First-principles data

| Compound | Symmetry | Functional | Remark | Result |
|---|---|---|---|---|
| ordered Mg<sub>0.375</sub>Zn<sub>0.625</sub>O | Pm, no. 6 | PBEsol | doubtful: it includes the strain energy of another functional's geometry | formation energy per atom -1.9 eV per atom |
| WMo3S8 | Pmm2 | GFN1-xTB (tight binding) | doubtful: it relaxed to a cell whose proportions differ from the given one's by over 8% | V/N 18 Å³/atom |